HSE06 run on BaPb3F8 (Pm-3m, No. 221) (remark: doubtful: it includes the strain energy of another functional's geometry) finished: energy relative to the composition-weighted average of PbF2 and BaF2 in their Fm-3m forms = 5.731 meV/atom